Simulation summary

Calculations on yttrium trihydride in P63/mmc with r²SCAN+rVV10 yield an E_f of -0.73 eV atom⁻¹. Experiment gives YH3 (P-3c1) a formation enthalpy of -64 kcal/mol (298.15 K).